SnGaCa2N (P2_1/m) by DFT-r2SCAN -> resistivity times mean free path along worst axis 455 ×10⁻¹⁶ Ω m²
MnTi3(PO4)6 (R3) by r2SCAN+U -> resistivity times mean free path along worst axis 329 ×10⁻¹⁶ Ω m², spin polarisation of current -99 %
Pd4Ti2HfAs4 (Pm) by DFT-r2SCAN -> resistivity times mean free path along worst axis 167 ×10⁻¹⁶ Ω m²
Pt4BaB (P6/mmm) by DFT-r2SCAN -> resistivity times mean free path along worst axis 35.8 ×10⁻¹⁶ Ω m²
Al3RuY2 (R-3m) by DFT-r2SCAN -> resistivity times mean free path along worst axis 14.0 ×10⁻¹⁶ Ω m²
Ni5Ga6 (Immm) by DFT-r2SCAN -> resistivity times mean free path along worst axis 15.5 ×10⁻¹⁶ Ω m²
Sn6CuSr (P4/mmm) by DFT-r2SCAN -> resistivity times mean free path along worst axis 18.3 ×10⁻¹⁶ Ω m²
Mg6CaSr5 (Immm) by DFT-r2SCAN -> resistivity times mean free path along worst axis 18.7 ×10⁻¹⁶ Ω m²
Zn5La4Ca (P4/mmm) by DFT-r2SCAN -> resistivity times mean free path along worst axis 24.7 ×10⁻¹⁶ Ω m², spin polarisation of current 0.0 %
GaPt2Ba2 (C2/c) by DFT-r2SCAN -> resistivity times mean free path along worst axis 93.2 ×10⁻¹⁶ Ω m²
La8P3OTe4 (R-3m) by r2SCAN+rVV10 -> resistivity times mean free path along worst axis 72.2 ×10⁻¹⁶ Ω m²
In3ZnCa4 (P4/mmm) by DFT-r2SCAN -> resistivity times mean free path along worst axis 19.0 ×10⁻¹⁶ Ω m²
T2-phase Nb5GeB2 by DFT-r2SCAN -> resistivity times mean free path along worst axis 22.9 ×10⁻¹⁶ Ω m²
Er5Sb3 (Pnma) by r2SCAN+rVV10 -> resistivity times mean free path along worst axis 57.3 ×10⁻¹⁶ Ω m²
ZnPdMg3 (C2/m) by DFT-r2SCAN -> resistivity times mean free path along worst axis 12.6 ×10⁻¹⁶ Ω m²
Cs3SrAs2O6 (P-3m1) by DFT-r2SCAN -> resistivity times mean free path along worst axis 109 ×10⁻¹⁶ Ω m², spin polarisation of current -100 %
ScTe4 (P4/mcc) by r2SCAN+rVV10 -> resistivity times mean free path along worst axis 238 ×10⁻¹⁶ Ω m²
Sc4Pd3Pt (R-3m) by DFT-r2SCAN -> resistivity times mean free path along worst axis 9.64 ×10⁻¹⁶ Ω m²
La4NiIn (C2/c) by DFT-r2SCAN -> resistivity times mean free path along worst axis 33.5 ×10⁻¹⁶ Ω m²
Zr3Ru2Ag (P4/mmm) by DFT-r2SCAN -> resistivity times mean free path along worst axis 33.0 ×10⁻¹⁶ Ω m²
Ca2Ag3Al5 (Ibam) by DFT-r2SCAN -> resistivity times mean free path along worst axis 16.7 ×10⁻¹⁶ Ω m²
Rh3Hf2Ca (P4/mmm) by DFT-r2SCAN -> resistivity times mean free path along worst axis 17.7 ×10⁻¹⁶ Ω m²
ZnSrSi (C2/m) by DFT-r2SCAN -> resistivity times mean free path along worst axis 83.0 ×10⁻¹⁶ Ω m²
Sr2Ca3Mg4 (P-3m1) by DFT-r2SCAN -> resistivity times mean free path along worst axis 16.8 ×10⁻¹⁶ Ω m²
CoTa4As (P4/mcc) by DFT-r2SCAN -> resistivity times mean free path along worst axis 38.1 ×10⁻¹⁶ Ω m²
Al2ZnAu2 (Pmmn) by DFT-r2SCAN -> resistivity times mean free path along worst axis 17.8 ×10⁻¹⁶ Ω m²
BiSn4Pd3Ba2 (P-4m2) by DFT-r2SCAN -> resistivity times mean free path along worst axis 40.7 ×10⁻¹⁶ Ω m²
ordered NiSn0.5Ge0.5 (Pbcm) by DFT-r2SCAN -> resistivity times mean free path along worst axis 13.3 ×10⁻¹⁶ Ω m²
Zn3AuAgCu (P2_1/m) by DFT-r2SCAN -> resistivity times mean free path along worst axis 10.0 ×10⁻¹⁶ Ω m²
PtCa3 (Pnma) by DFT-r2SCAN -> resistivity times mean free path along worst axis 37.9 ×10⁻¹⁶ Ω m²
Sn2LaLi (Cmcm) by DFT-r2SCAN -> resistivity times mean free path along worst axis 75.8 ×10⁻¹⁶ Ω m²
YIrAl4Si2 (P4/mmm) by DFT-r2SCAN -> resistivity times mean free path along worst axis 29.1 ×10⁻¹⁶ Ω m²